1. Ru2HgSi (P4/mmm), -2.4% uniaxial strain along [110]: DFT (PBE) density of states within about 0.2 eV of the Fermi level 1.072 states/eV per atom, mean Fermi velocity 3.165 10⁵ m/s
2. zinc silicon nitride (P-6m2): DFT-LDA density of states within about 0.2 eV of the Fermi level 0.272 states/eV per atom, mean Fermi velocity 5.175 10⁵ m/s
3. Ni3Sn4 (C2/m): DFT-LDA density of states within about 0.2 eV of the Fermi level 0.453 states/eV per atom
4. Li4NbO4 (I4/m): DFT-LDA density of states within about 0.2 eV of the Fermi level 0.032 states/eV per atom